Simulation summary

* reaction Ni(acac)2(g) + SiH3N(CH3)2(g) → NiSi(s) + 2 Hacac(g) + CH3NCH2(g) + H2(g), Hacac: acetylacetone (enol), acac: acetylacetonate: r²SCAN+rVV10//rev-vdW-DF2 (remark: this method missed its lab check, putting depositions too far uphill) electronic reaction energy 0.12 eV, reaction free energy with each gas at 1 bar (200 °C) -1.40 eV, reaction free energy with each gas at 1 bar (300 °C) -1.69 eV, reaction free energy with each gas at 1 bar (400 °C) -1.98 eV
* amorphous Al2O3 on amorphous InGaZn4O7, O atom (bonded to 1 O at 1.45 Å, 1 Zn at 2.06 Å and 2 In at 2.24 to 2.27 Å; 3.5 Å from the defect's centre; 5.2 Å into the amorphous InGaZn4O7 from the interface) at interstitial O (charge 0; 2.5 Å into the amorphous InGaZn4O7 from the interface) in a stack: r²SCAN ΔSCF on HSE06 geometries (remark: atoms' shifts narrowly missed their lab check; one small model of the interface; includes a wider rearrangement of the stack; atoms move off their sites) core-level O 1s binding-energy shift (relative to the mean line inside the amorphous InGaZn4O7 without the defect) 2.35 eV
* interstitial O near the interface of amorphous Al2O3 on amorphous In3GaZn2O8, 7.3 Å into the amorphous In3GaZn2O8 from interface 2, bonded to 1 In + 1 O + 1 Zn at charge +2, bonded to 2 In + 2 Zn at charge -2, Fermi level at the VBM of amorphous In3GaZn2O8, against O2 molecules: r2SCAN meta-GGA (remark: one site in one model; not checked against measurements) formation energy (charge +1) 0.16 eV, formation energy (charge 0) 0.45 eV, formation energy (charge -1) 1.27 eV, formation energy (charge -2) 1.95 eV
* ferroelectric lithium metaniobate (R3c, #161), Sc_Nb: DD-RSH-CAM (remark: this charge state isn't settled) distance from the Sc atom to its nearest neighbour, O (charge -2) 2.02 Å, displacement of the Sc atom from the lattice site (charge -2) 0.06 Å
* monoclinic HfO2 (P21/c), S on O's site next to interstitial H, on the O site with 3 Hf neighbours at a mean 2.08 Å, net spin 0 μB at charge +3 and 1 μB at charge +2: HISS (remark: it has rearranged away from the named sites; one charge is never the lowest (negative U); this method missed its lab check) transition level above valence band (+3/+2) 2.95 eV, transition level below conduction band (+3/+2) 3.62 eV
* amorphous In-Ga-Zn oxide (In:Ga:Zn = 2:1:1), O atom (neighbours Zn at 1.94 Å (which has 4 O), In at 2.05 Å (4 O), In at 2.12 Å (5 O); 2.82 Å from the defect) at an O vacancy with one H 3.2 Å away (charge 0; as H on metal; the missing O was bonded to 2 Ga and 1 Zn; the metals nearest to the vacant site are Ga at 1.8 Å, In at 1.9 Å, Zn at 1.9 Å, Ga at 3.2 Å and Ga at 3.3 Å): HSE06 on r²SCAN geometries (remark: a learned potential made the glass; this form is never the stable one in HSE06) net s spin on the atom (in its PAW sphere) 0.008 electrons, net p spin on the atom (in its PAW sphere) 0.086 electrons
* thermal ALD of Rh on Rh(100) from Rh(CH2CHCHCH2)Cp, then O2, then H2, doses: 10 Pa for 2 s then 100 Pa for 10 s then 100 Pa for 10 s, with 5 s purges: a mean-field microkinetic model on rev-vdW-DF2 (worse than guessing on published processes) (remark: this model missed its lab check; the precursor already loosens a ligand as it lands; the model has no sink for the precursor's carbon, so any that stays limits growth; no sign that the precursor is stable; saturation is unsure, as dense layers rebuild the surface; the precursor may go on decomposing, so the real window may end far lower; the film may be impure; the window has gaps) highest temperature of the ALD window (scanned from 50 to 400 °C) 400 °C
* the gas-phase ligand exchange RuOF4 + SiH2Cl2 → RuH(O)F3 + SiHCl2F: transition-state theory with Eckart tunneling on ωB97M-V//ωB97X-D3(BJ) (remark: not checked against measurements) log10 of the rate constant in cm³ molecule⁻¹ s⁻¹ (100 °C, high-pressure limit) -22.1, log10 of the rate constant in cm³ molecule⁻¹ s⁻¹ (200 °C, high-pressure limit) -20.5, log10 of the rate constant in cm³ molecule⁻¹ s⁻¹ (300 °C, high-pressure limit) -19.5, log10 of the rate constant in cm³ molecule⁻¹ s⁻¹ (400 °C, high-pressure limit) -18.8
* oxygen interstitial (O_i) in the vicinity of the bixbyite In2O3(001)–amorphous Al2O3 interface, 0.4 Å into the amorphous Al2O3 from interface 2, bonded to 2 Al + 1 In at charge +2, bonded to 4 Al at charge -2, Fermi level at the VBM of bixbyite In2O3, against O2 molecules: HISS (remark: one site in one model; its depth differs with its charge; not checked against measurements) formation energy (charge -2) 7.28 eV
* 3C-SiC (F-43m), Be on Si's site, net spin 1 μB at charge -1 and 0 μB at charge -2: HSE06 hybrid DFT transition level above valence band (-1/-2) 1.22 eV, transition level below conduction band (-1/-2) 1.01 eV; vs experiment: SiC (6H, P63mc): defect level above the valence band 0.6 eV (for Be, acceptor, second level, thermal ionisation)
* zinc-blende gallium monophosphide (F-43m, #216), Si_Ga–N_P complex, charge 0, spin 1/2, about Cs symmetry, nucleus: Ga with 1 N at 2.12 Å and 3 P at 2.39 to 2.41 Å, 3.29 Å from the atom with the most spin: HSE06 hybrid DFT (remark: probably depends on the cell's size; rough, as it's sensitive to the k-mesh; the isotropic part lacks core polarization) principal ⁶⁹Ga hyperfine value (smallest in size) 210 MHz, principal ⁶⁹Ga hyperfine value (middle in size) 211 MHz, principal ⁶⁹Ga hyperfine value (largest in size) 236 MHz
* single Ag atom adsorbed at a close-packed step of V(110): r²SCAN+rVV10 (remark: this method missed its lab check on barriers; the program warned about an electronic state) hopping barrier on the upper terrace 0.152 eV, barrier for descending the step by a hop, from its upper edge 0.924 eV, barrier for descending the step by exchange, from its upper edge 0.452 eV, Ehrlich-Schwoebel barrier by exchange (descent saddle less terrace saddle) 0.362 eV
* (10-10) face of α-quartz SiO2 carrying 7.6 vicinal silanol groups per nm², etch step (*O)SiF3 + HF(g) + HF(g) → *OH + HF(g) + SiF4(g) (HF breaking the last Si-O back bond, with a second HF as the proton's relay; once the site has reacted with 2 HF), cell area 1.31 nm²: r²SCAN+rVV10 length of the new O-H bond in the product 0.97 Å
* Si_2O≡Si dangling bond near the Si(001)/HfSiO4 interface, 0.6 Å into the Si from interface 2, the lower (001) face of Si against HfSiO4, total charge -1, reaction: Si-H + H in a bond of the channel → bare Si + H2: r²SCAN + transition-state theory with a kT/h prefactor (remark: one path at one site in one model; the bonds that change differ from those named; the same calculation in HSE06 missed its lab check) log10 of the zero-point-corrected forward rate per second (at 125 °C) -1.1, log10 of the zero-point-corrected forward rate per second (at 400 °C) 4.8, log10 of the zero-point-corrected reverse rate per second (at 125 °C) 8.2, log10 of the zero-point-corrected reverse rate per second (at 400 °C) 10.3
* single Na adatom on clean Si(100)-p(2×2) with buckled dimers: transition-state theory on PBEsol with r²SCAN+rVV10's prefactor (remark: the same calculation in r2SCAN+rVV10 missed its lab check on barriers; probably depends on the cell's size) rate per path of hopping in the second easiest direction (25 °C) 1.1e+06 s⁻¹, rate per path of hopping in the second easiest direction (100 °C) 1.8e+07 s⁻¹, rate per path of hopping in the second easiest direction (250 °C) 4.3e+08 s⁻¹, rate per path of hopping in the second easiest direction (400 °C) 2.5e+09 s⁻¹
* amorphous Ga-Zn mixed oxide with a molar Ga-to-Zn ratio of 1:2, O atom (bonded to 1 Ga and 3 Zn; 3.37 Å from the defect) at interstitial H (charge -1; as a hydroxyl; nearest metals Ga at 2.3 Å, Zn at 2.4 Å, Zn at 2.6 Å, Zn at 2.7 Å and Zn at 3.0 Å): HSE06 on r²SCAN geometries (remark: such values missed their lab check; a learned potential made the glass; metals trap two of the electrons, and in HSE06 such forms are almost never as stable as charge +1; includes a lasting rearrangement of the glass) quadrupole coupling C_Q of ¹⁷O -3.38 MHz